Formula & Space group & Functional & Normalized volume derivative of the magnetic moment, (V/M)(dM/dV) & Bulk modulus of elasticity [GPa] \\
\hline
CrSiAsO & P4/nmm, tetragonal & r2SCAN meta-GGA & 0.22 & 36.6 \\
Fe$_5$NiPt$_4$ & Pmmm, orthorhombic & r2SCAN meta-GGA & 0.38 & 213 \\